Task: estimate the GGA-PBEsol result for TiAu4 (I4/m) (+0.8% biaxial strain parallel to (110)).
Answer: E(ε) − E(0) 1.421 meV atom⁻¹ and average of the two in-plane principal stresses (tension taken as positive) 1.636 GPa

Q: What does DFT-LDA give for CuAu-ordered Ga0.5Al0.5As (-2.25% biaxial strain parallel to (100))?
A: The E(ε) − E(0) is 11.19 meV atom⁻¹ and the average of the two in-plane principal stresses (tension taken as positive) is -3.591 GPa.

Q: What does PET-OMAD-S (machine-learned potential) give for Ca3Zn2Ga (P4/mmm) (+0.5% biaxial strain parallel to (100))?
A: The E(ε) − E(0) is 0.206 meV atom⁻¹ and the average of the two in-plane principal stresses (tension taken as positive) is 0.278 GPa.

Task: estimate the r²SCAN result for IrSbP (P21/c) (-1.5% biaxial strain parallel to (001)).
Answer: E(ε) − E(0) 10.32 meV atom⁻¹ and average of the two in-plane principal stresses (tension taken as positive) -6.076 GPa